Simulation summary

Formula, Space group, Case, Theory, Remark, Result
gaseous GaHCl2, -, name: dichlorohydridogallium, ωB97X-D3(BJ), -, "vibrational wavenumber in the harmonic approximation (mode 1 out of 6, lowest first) 137 1/cm; vibrational wavenumber in the harmonic approximation (mode 2 out of 6, lowest first) 426 1/cm; vibrational wavenumber in the harmonic approximation (mode 3 out of 6, lowest first) 455 1/cm; vibrational wavenumber in the harmonic approximation (mode 4 out of 6, lowest first) 456 1/cm; vibrational wavenumber in the harmonic approximation (mode 5 out of 6, lowest first) 618 1/cm; vibrational wavenumber in the harmonic approximation (mode 6 out of 6, lowest first) 2102 1/cm"
hydroxylated m-ZrO2(-111) with 4.5 bridging OH/nm², -, "reaction O-H* + HfCp(OMe)3 → O-Hf(OMe)3* + CpH (HfCp(OMe)3 = (cyclopentadienyl)trimethoxohafnium), 1.33 nm² cell, gas at 10 Pa", transition-state theory on optB88-vdW//r2SCAN+rVV10, not checked against measurements, Arrhenius activation energy for product desorption into the gas phase at 250 °C 0.64 eV; base-10 logarithm of the product desorption rate constant in s⁻¹ at 250 °C 9.7
GaInO4Zn, P2/m, "W_Ga, with its cations ordered, in its lowest form at each charge", r2SCAN meta-GGA, the supercell may bias an open shell's anisotropy; not checked against measurements, "slope of defect formation energy vs. (001) biaxial tensile strain, charge state +2, Fermi level at VBM 65 meV/%; dE^f/dε under [100] uniaxial tension, charge state +2, EF = EV 15 meV/%"
gas-phase reaction Ru(EtCp)(dmpd) + SiH(NH2)3 → RuH(dmpd) + Si(NH2)3(cyclo[C(CH2CH3)CHCHCHCH]), -, "second reactant: a molecular model of a hydride on nitride; surface modeled: silicon nitride; dmpd: 2,4-dimethylpentadienyl", transition-state theory with Eckart tunneling on ωB97M-V//ωB97X-D3(BJ), "not checked against measurements; in ωB97M-V at 300 °C it's limited by the products' separation, so only an upper bound; another of the model's groups binds in the highest saddle, which may lie too low", log10 of the fraction of collisions leading to reaction at 100 °C (high-pressure limit) -40.0; log10 of the fraction of collisions leading to reaction at 200 °C (high-pressure limit) -31.2; log10 of the fraction of collisions leading to reaction at 300 °C (high-pressure limit) -25.5; log10 of the fraction of collisions leading to reaction at 400 °C (high-pressure limit) -22.1
the gas-phase reaction Al(MeCp)I2 → Al(MeCp)I + I, -, -, CCSD(T)//PBE0-D3(BJ), not checked against measurements, reaction enthalpy at 298 K 314.5 kJ/mol
P substituting for Ni at the Σ5 (310)[001] symmetric tilt grain boundary in CsCl-type NiAl, -, "most stable site, one solute atom per 0.78 nm²", r2SCAN meta-GGA, -, shortest P-Ni distance from the solute 2.13 Å; shortest P-Al distance from the solute 2.33 Å; Voronoi volume VV of solute P 11.9 Å³
the gas-phase reaction RhO2 → RhO + O, -, -, r2SCAN+rVV10//PBE0-D3(BJ), not checked against measurements, reaction enthalpy at 298 K 453.9 kJ/mol
the reaction CCHCC* → CCHC* + C* on Rh(211), -, -, RPBE//rev-vdW-DF2, -, forward activation barrier from the adsorbed reactant 0.88 eV
α-quartz O2Si, -, "Mg_Si-H_i associate, net spin 1 μB at charge +2 and 0 μB at charge +1", DD-r2SCAN, it has rearranged away from the named sites; the same atoms are lower as another defect; such values missed their lab check, "vertical luminescence energy for conduction-band electron capture, initial defect charge +2 6.58 eV; E_opt (vertical), electron photoionization to the conduction band from charge +1 10.03 eV; Eem^vert (h⁺ capture, initial q = +1) 0.55 eV; Franck-Condon photoionization energy for hole release from charge +2 4.00 eV"
"Al(N(CH3)2)2(N,N'-dimethylacetamidinate) adsorbed on Al3Sc(111) with mixed Al–Sc termination", -, "Me-amd: N,N'-dimethylacetamidinate", rev-vdW-DF2, -, d_min(Al_ads-Al_surf) 3.06 Å; smallest bond length between Al of the adsorbate and Sc of the surface 3.23 Å; smallest bond length between N of the adsorbate and Al of the surface 2.09 Å; smallest bond length between N of the adsorbate and Sc of the surface 2.35 Å; maximum Al–N bond distance in the adsorbate 2.02 Å; maximum C–N bond distance in the adsorbate 1.48 Å
the gas-phase dissociative ionization e⁻ + HfF(NMe2) → Hf(NMe2)⁺ + F + 2 e⁻, -, -, r2SCAN-D4//ωB97X-D3(BJ), not checked against measurements, "Eth (thermochemical, 0 K) 12.61 eV"
free pair of neutral potassium and scandium atoms, -, "lowest electronic state found, head-on collision, by centre-of-mass energy", scalar-relativistic Hartree-Fock, not checked against measurements, r_min(E = 3000 eV) 0.3122 Å
InP (space group F-43m) doped with 7.3×10²⁰ cm⁻³ S occupying 3.7% of the P sublattice, -, "periodic array of neutral dopants, at the undoped r2SCAN+rVV10 lattice, no spin-orbit coupling", TASK on r2SCAN geometries, not checked against measurements, "electron–dopant coupling strength (RMS matrix element × cell volume, Δk = 0.62 Å⁻¹, 0.83 eV from the CB edge) 140 eV Å³"
β-Ga2O3, C2/m, "N_O, on the O site with 3 Ga neighbours at a mean 1.87 Å, net spin 1 μB at charge 0 and 0 μB at charge -1, in a metastable form at charge -1", r2SCAN meta-GGA, such values missed their lab check, "ΔE_rel at q = 0, initial geometry q = -1 1.01 eV; mean number of phonons emitted (Huang–Rhys factor) on relaxing in charge state 0 from the charge -1 geometry 21; effective phonon energy ħΩ in charge state 0, along the 0/-1 configuration coordinate 40 meV; ΔE_rel at q = -1, initial geometry q = 0 1.03 eV; mean number of phonons emitted (Huang–Rhys factor) on relaxing in charge state -1 from the charge 0 geometry 21; effective phonon energy ħΩ in charge state -1, along the 0/-1 configuration coordinate 42 meV"
gas-phase reaction Co(CO)4 → Co(CO)3 + CO, -, -, CCSD(T)//PBE0-D3(BJ), the same calculation in ωB97M-V missed its lab check, reaction enthalpy at 298 K 140.6 kJ/mol
Nb on W's site in free-standing monolayer 2H-WSe2, -, -, dielectric-dependent range-separated hybrid r2SCAN, -, thermodynamically stable charge state with the Fermi level at mid-gap -1 e; largest stable q (signed) 0.00 e; lowest stable charge state -1 e
gas-phase negative ion formation via e⁻ + AsF3 → AsF2 + F⁻, -, -, PBE0-D3(BJ)//ωB97X-D3(BJ), not checked against measurements, "Eth (thermochemical, 0 K) 1.61 eV"
diamond-cubic Ge, Fd-3m, "Pd on Ge's site, with the pure elements as reservoirs", rev-vdW-DF2 with HSE06 band edges, an unsure finite-size correction; not checked against measurements, midgap formation energy 0.54 eV; equilibrium charge state for a mid-gap Fermi level 0.00 e
4H-CSi, -, "Cl_C, on the hexagonal site of C, net spin 1 μB at charge +2 and 0 μB at charge +1", HISS, the spin is unsure; such values missed their lab check, "ΔE_rel at q = +2, initial geometry q = +1 0.56 eV; mean number of phonons emitted (Huang–Rhys factor) on relaxing in charge state +2 from the charge +1 geometry 8.3; effective phonon energy ħΩ in charge state +2, along the +2/+1 configuration coordinate 62 meV; ΔE_rel at q = +1, initial geometry q = +2 0.39 eV; mean number of phonons emitted (Huang–Rhys factor) on relaxing in charge state +1 from the charge +2 geometry 5.7; effective phonon energy ħΩ in charge state +1, along the +2/+1 configuration coordinate 61 meV"
monoclinic HfO2, -, "As_O, charge +2, spin 1/2, on the O site with 3 Hf at a mean 2.08 Å, about C1 symmetry, nucleus: Hf with 6 O at 2.04 to 2.19 Å and 1 As at 2.56 Å, 2.56 Å from the atom with the most spin", HSE06 hybrid DFT, this charge is never the stable one; the isotropic part lacks core polarization, hafnium-177 hyperfine interaction tensor eigenvalue closest to zero 11.8 MHz; ¹⁷⁷Hf HFC principal value Aii (second largest in magnitude) 13.2 MHz; hafnium-177 hyperfine interaction tensor eigenvalue farthest from zero 27.7 MHz
"HexSH adsorbed on TiN(111), with a full layer of O in the places of the next N", -, "coverage 0.68 per nm², intact", vdW-DF2, the slab relaxes otherwise than in r2SCAN+rVV10; an idealized termination, shortest S_ads–Ti_surf bond distance 2.56 Å
model of the nitrided Si(110)–SiO2 interface, -, O atom (bonded to 2 Si at 1.62 to 1.66 Å with an angle of 135°; 0.2 Å into the amorphous SiO2 from the interface) in a stack, HSE06 ΔSCF, atoms' shifts narrowly missed their lab check; one small model of the interface, O 1s BE shift (reference: mean peak position inside the amorphous SiO2 film) -0.96 eV
gaseous Ru(allyl)2⁺, -, "doublet, cation of: bis(allyl)ruthenium", ωB97X-D3(BJ), -, center-to-ligand d_min(Ru–C) 2.066 Å; longest centre–ligand distance r_max(Ru–C) 2.197 Å; allyl-Ru-allyl angle 137 degrees
a-In–Ga–Zn–O with cation ratio In:Ga:Zn = 1:2:1, -, "In atom (bonded to 5 O; to 6 O without the defect; 2.55 Å from the defect) at an O vacancy holding one H (charge -1; as H on metal; the missing O was bonded to 3 In and 1 Ga; nearest metals Ga at 2.3 Å, In at 2.3 Å, In at 2.4 Å, In at 2.5 Å and Zn at 3.1 Å)", r2SCAN meta-GGA, "such values missed their lab check, which had only other elements; a learned potential made the glass; it may ionize in a larger cell; metals trap two of the electrons, and in HSE06 such forms are almost never as stable as charge +1; includes a lasting rearrangement of the glass", indium-115 quadrupolar coupling C_Q 161 MHz; asymmetry parameter of the nuclear quadrupole interaction 0.77